Simulation summary

When a chlorine-on-selenium substitution ($\mathrm{Cl_{Se}}$) in parkerite-type Rh$_{3}$Bi$_{2}$Se$_{2}$ (substituted fraction x = 1/8) is calculated with PBEsol, the ΔE$_{sub}$ is 0.30 eV.
We ran mBEEF on the (1 0 0) facet of Hf$_{4}$NbC$_{5}$ (I4/m) (t$_{film}$ = 14.5 Å) (remark: doubtful: it includes the strain energy of another functional's geometry) and found that its surface formation energy is 2.33 J m-2.
When the (1 1 0) facet of CsRb$_{4}$Br$_{5}$ (I4/mmm) (t$_{film}$ = 13.9 Å) is calculated with PET-OMAD-S (machine-learned potential), the surface formation energy is 0.09 J m-2.
We ran HISS on the (1 0 0) facet of CaMnRuSi$_{2}$ (I$\bar{4}$m2) (t$_{film}$ = 6.0 Å) (remark: doubtful: it includes the strain energy of another functional's geometry) and found that its surface formation energy is 1.61 J m-2.